Calculated properties

Within r²SCAN, tetragonal ordered Ta1.5Nb1.5VIr4Ge4 in P-4 is found to have a calculated electronic band gap of 0.7 eV. rhombohedral InIrS3 in R-3 was studied in r²SCAN+rVV10, where its formation energy equals -0.6 eV/atom. tetragonal Li2LuYFe2H12 in P-4m2 (temperature: 300) was studied in r²SCAN, where its r2SCAN Boltzmann-transport lattice thermal conductivity κl along the best-conducting direction at room temperature equals 4.39 W/mK, its mean κ_lat at room temperature with no phonon–isotope scattering (r2SCAN phonon BTE) equals 4.20 W/mK, its four-phonon (4ph) share of scattering among the phonons responsible for heat transport at room temperature from the Peierls–Boltzmann equation in r2SCAN equals 12.0 %, its phonon MFP at 50% of cumulative κL at room temperature from the Boltzmann transport equation with r2SCAN equals 36.6 nm, its r2SCAN phonon thermal conductivity in the a direction at room temperature from Boltzmann transport theory equals 4.39 W/mK and its lattice contribution to the thermal conductivity along b at room temperature (Boltzmann transport, r2SCAN meta-GGA) equals 4.39 W/mK. Within r²SCAN, orthorhombic LiY2AlB8 (100) in Amm2 is found to have a surface energy of 2.2 J/m2.